| Crystal | Symmetry | Case | lab value | Method | Density of states within about 0.4 eV of the Fermi level [states/eV per atom] | Spin polarisation near the Fermi level [%] | Largest spin moment on one atom [μB] |
|---|---|---|---|---|---|---|---|
| cubic Co | I-43m | - | Co (P63/mmc): ordered moment 1.72 μB (for Co, 0 K, neutron diffraction) | DFT-PBE | 1.071 | -71.41 | 1.864 |
| tetragonal MnCuZnAl | P4mm | +1.12% shear, axes [100] and [001] | - | DFT-PBEsol | 0.458 | -21.00 | 2.735 |